Calculations on CuTe2Se2 [C2/c] with r2SCAN+rVV10 yield a calculated band gap of 0.0 eV.
Calculations on Cs2NaAu3F12 [R-3, no. 148] with HSE yield a calculated band gap of 4.7 eV.
Calculations on Y5Pa2O12 [C2/m] with HSE yield a calculated band gap of 1.7 eV.
With HSE, we obtain for AgPdBr3 [P-1, no. 2] a calculated band gap of 2.3 eV.
With HSE, we obtain for Rb4GeSiO6 [Cm] a calculated band gap of 5.1 eV.
Calculations on C12H24CuN10O8 [P-1, no. 2] with HSE yield a calculated band gap of 4.2 eV.
Calculations on Cs2PbPuSe4 [P2/m, no. 10] with r2SCAN+rVV10 yield a calculated band gap of 0.3 eV.
With HSE, we obtain for IrOCl3 [P42/mnm, no. 136] a calculated band gap of 0.8 eV.
Calculations on Na2InUCl8 [P2/m, no. 10] with HSE yield a calculated band gap of 1.5 eV.
With HSE, we obtain for AgSeF5 [Cc, no. 9] a calculated band gap of 5.5 eV.
Calculations on Na2Li2NiF6 [P-31m, no. 162] with HSE yield a calculated band gap of 6.6 eV.
With HSE, we obtain for Sr2UVS6 [P-1, no. 2] a calculated band gap of 1.6 eV.